{"formula": "KLiTa2O6", "sg": "R3", "case": "+1.5% biaxial strain in the (0001) plane", "xc": "HSE", "theoretical lowest direct band-gap energy E_dir [eV]": 4.052}
{"formula": "ordered Cd0.75Zn0.25S0.25Se0.75", "sg": "Cm, No. 8", "case": "+3% biaxial strain in the (001) plane", "xc": "HSE06@PBE", "theoretical lowest direct band-gap energy E_dir [eV]": 1.381}